Computed values

Compound, Space group, Case, Functional, Result
Ca3NaO6Ru, "R-3c, #167", start: r²SCAN, DFT (r2SCAN), starting DFT (r2SCAN) gap for G0W0 1.50 eV
As2Li2Mg, "Cm, #8", -, r2SCAN+rVV10, volume per atom 18.1 Å^3/atom
MgRu5, "C2/m, #12", -, r2SCAN meta-GGA, ΔHf 0.04 eV per atom
O3PRb, "R3m, #160", -, an optimally tuned hybrid with spin-orbit coupling, theoretical energy gap 7.98 eV